Computed values

1. amorphous InGaZnO4 generated with a cooling rate of 270 K/ps, Zn atom (bonded to 4 O; 2.67 Å from the defect) at an O vacancy holding one H (charge -1; as H on metal; the missing O was bonded to 1 In, 1 Ga and 2 Zn; nearest metals Ga at 1.9 Å, In at 2.2 Å, Zn at 2.2 Å, Zn at 2.7 Å and Zn at 3.6 Å): LAK on r2SCAN geometries (remark: such values missed their lab check; a learned potential made the glass; it may ionize in a larger cell; metals trap two of the electrons, and in HSE06 such forms are almost never as stable as charge +1) C_Q (e²qQ/h) of ⁶⁷Zn -32.7 MHz